First-principles data

In2MoSbO8 (Cmmm, #65) by r2SCAN+U shifted to the HSE06 gap -> absorption threshold for vertical transitions at α = 1 μm⁻¹ 3.30 eV, calculated energy difference ΔE (absorption onset minus band gap) 0.63 eV, absorption threshold for vertical transitions at α = 10 μm⁻¹ 3.57 eV, α at 589 nm (direct transitions only) 0.00 per μm, theoretical maximum power conversion efficiency of a 0.5 μm thick solar cell from direct absorption 2.7 %
BaCaCdSb2 (Cmc21, #36) by r2SCAN+rVV10 shifted to the HSE06 gap -> refractive index along the a axis at 589 nm 4.49, refractive index nb at 589 nm 4.36, index of refraction along c at a wavelength of 589 nm 4.03